DFT results

r²SCAN on r²SCAN+rVV10 geometries gives a surface Ge atom (bonded to 3 Ge, and to N of the adsorbate; 0.6 Å below the adsorbate-free surface's top heavy atom; one of 2 alike) beside intact adsorbed HfCp(NMe2)3 on bare Ge(100), with buckled dimers (p(2×2)) (coverage 0.78 per nm²) (remark: partly dissociated, with a bond stretched by over 18%) a Q_Bader of Ge (ground state) of 0.34 e and a Bader atomic charge q(Ge) in the core-hole final state, hole charge counted of 0.12 e.